{"compound": "K4Pd3S2", "space_group": "P-3m1", "method": "DFT (r2SCAN)", "net spin moment [μ_B/atom]": 0.00}
{"compound": "monoclinic SbPO4", "space_group": "P21/m", "method": "r2SCAN+rVV10", "net spin moment [μ_B/atom]": 0.00}
{"compound": "hexagonal ordered Ta0.5Nb0.5Si2", "space_group": "P6422", "method": "DFT (r2SCAN)", "net spin moment [μ_B/atom]": 0.00}
{"compound": "Ni4SiTe7", "space_group": "P3m1", "method": "DFT (r2SCAN)", "net spin moment [μ_B/atom]": 0.00}
{"compound": "rhombohedral La6TcO12", "space_group": "R-3", "method": "DFT (r2SCAN)", "remark": "the magnetic order is undecided", "net spin moment [μ_B/atom]": 0.05}
{"compound": "monoclinic YBi3O6", "space_group": "P2/c", "method": "r2SCAN+U", "net spin moment [μ_B/atom]": 0.00}
{"compound": "PtAlGeIrTe2", "space_group": "P21/c", "method": "r2SCAN+D4", "net spin moment [μ_B/atom]": 0.00}
{"compound": "MgCo10Zn4Si5", "space_group": "I4/m", "method": "DFT (r2SCAN)", "net spin moment [μ_B/atom]": 0.00}
{"compound": "tetragonal MgRu2S3", "space_group": "I4/mmm", "method": "DFT (r2SCAN)", "net spin moment [μ_B/atom]": 0.00}
{"compound": "monoclinic Lu2MgNiO6", "space_group": "P21/c", "method": "r2SCAN+U", "net spin moment [μ_B/atom]": 0.00}
{"compound": "Ba8Bi8AuCl39", "space_group": "P2", "method": "HSEsol", "net spin moment [μ_B/atom]": 0.00}
{"compound": "cubic ordered InSb0.25P0.75", "space_group": "P-43m", "method": "r2SCAN+rVV10", "net spin moment [μ_B/atom]": 0.00}
{"compound": "Zr4AlN2", "space_group": "Cmcm", "method": "DFT (r2SCAN)", "net spin moment [μ_B/atom]": 0.00}
{"compound": "tetragonal MnFe3Al4", "space_group": "I4/mmm", "method": "DFT (r2SCAN)", "net spin moment [μ_B/atom]": 0.71}
{"compound": "trigonal C2H6BPO3", "space_group": "P3", "method": "r2SCAN+rVV10", "net spin moment [μ_B/atom]": 0.00}
{"compound": "Mg4In4SiTe12", "space_group": "P3", "method": "r2SCAN+rVV10", "net spin moment [μ_B/atom]": 0.00}